Computed values

1. Au_5/β-Si3N4(10-10) with surface NH2 and NH densities of 4.5 and 4.5 nm⁻², respectively, most stable configuration found, no reaction with the surface: rev-vdW-DF2 (remark: the same calculation in r2SCAN+rVV10 missed its lab check; may include a change of the surface itself) E_b/n relative to isolated adatoms (positive = attractive) 1.22 eV, detachment energy of one atom to an isolated adatom 0.75 eV
2. a 2-atom Zn cluster on Si(100)-(2×1), with one H on each dimer atom, lowest form found, unreacted with the surface: HSE06+D3(BJ)//r2SCAN+rVV10 (remark: the same calculation in r2SCAN+rVV10 missed its lab check) E_b/n relative to isolated adatoms (positive = attractive) -0.04 eV, detachment energy of one atom to an isolated adatom -0.07 eV, average energy per atom needed to remove all atoms of the cluster from the surface to vacuum as free atoms 0.41 eV